Calculated properties

Cd8S5Se3 (P3m1, No. 156), Br substituting for S (BrS) (site 3 of 5), on 1 of 15 sublattice sites by PBE+D3 (remark: doubtful: it includes the strain energy of another functional's geometry) → substitution energy 0.60 eV